Simulation summary

DFT-HSE06 predicts that MgNbCo2 (P4/mmm) (remark: doubtful: it includes the strain energy of another functional's geometry) has a ΔEf of -0.08 eV/atom.
DFT-PBEsol gives TiV3O8 (C222) a ΔEf of -2.59 eV/atom.
DFT-r2SCAN predicts that SbNbO4 (C2/c) has a ΔEf of -2.26 eV/atom.
DFT-r2SCAN gives Y2Cr2CoAl (C2/m) (remark: doubtful: it includes the strain energy of another functional's geometry) a ΔEf of 0.19 eV/atom.